DFT results

| formula | system | theory | remark | (0/-1) charge transition level above the Si VBM [eV] |
|---|---|---|---|---|
| H interstitial near the Si(111) interface with SiO2 | host a-SiO2, depth from interface 1: 3.4 Å, bonded neighbors: 1 O at q = +1, 1 Si at q = -1 | HISS | one site in one model; a metastable level in HSE06; includes a wider rearrangement of the stack; its rebonding leaves an atom further out short of a bond; the H stays a proton, with its electrons on the stack's own atoms; the same calculation in HSE06 missed its lab check | 1.00 |